Calculated properties

ZnIn₂SnN₄ (Pmm2) by M06-SX => calculated band gap 0.52 eV
BaVF₆ (112̄0) (R3̄m), 7.4 Å film by DFT-PBEsol => surface energy 0.16 J/m²
TaMn₄Ga (F4̄3m), neutral Ga-on-Mn antisite, 24-atom cell by DFT (r2SCAN) (remark: doubtful) => mean outward shift of the defect site's first shell of neighbours 0.041 Å, largest shift of a host atom 0.056 Å
B1 ScS, Cr atom occupying a Sc lattice site, 1 in 16 by DFT (r2SCAN) => lattice constant a 5.220 Å, mean distance from the doped site to its 6 nearest neighbours 2.600 Å, change in volume per atom 0.106 %
Cd2GeAs4 (Pnma), Li substituting for As (4-fold site), 1 in 16 by hybrid DFT (HSE06) (remark: doubtful) => calculated widest gap near the Fermi level 0.774 eV, calculated gap between filled and empty levels 0.774 eV
CsBH₄ (110) (F4̄3m), 12.8 Å film by DFT (LDA) => surface energy 0.26 J/m²
MnNi₂Zn (110) (Fm3̄m), 4.0 Å film by DFT (r2SCAN) => calculated band gap 0.00 eV
MnCo2Ni5 (Fmm2) by MGGAC => density of states within about 0.4 eV of the Fermi level 0.730 states/eV per atom, spin polarisation near the Fermi level -61.00 %, largest spin moment on one atom 3.691 μB
Pb₂ZrTiO₆ (R3m), Ga atom occupying a Ti lattice site, 1 in 4 by PET-MAD-S 1.6+D3(BJ) (machine-learned potential) => substitution energy 4.91 eV
InGaAsSb (P4mm) by DFT (r2SCAN) => density of states within about 0.4 eV of the Fermi level 0.342 states/eV per atom
calcite-type TiBO3 (R-3c), Mn substituting for Ti, 1 in 8 by DFT (r2SCAN) => lattice constant a 4.672 Å, lattice constant c 14.92 Å, mean distance from the doped site to its 6 nearest neighbours 2.171 Å, change in volume per atom 0.671 %
Sr₃Al₂Si₂ (010) (Immm), 11.9 Å film by HSEsol => density of states within about 0.2 eV of the Fermi level 0.335 states/eV per atom